First-principles data

1. CoNiGe₂ (Pmn2₁, no. 31): DFT-r2SCAN volume 13.1 Å³ per atom
2. ordered Sn₁.₅GeSi₀.₅N₄ (C2/m, no. 12), +2% axial strain in the [001] direction: DFT-PBE theoretical smallest direct gap 1.067 eV
3. Lu3C2I (P-3m1): PET-OMAD-S (machine-learned potential) formation energy -0.66 eV per atom
4. SrZrN₂ (R3̄m, no. 166): DFT (LDA) lowest optical phonon at the zone centre (negative if imaginary) 104.8 cm⁻¹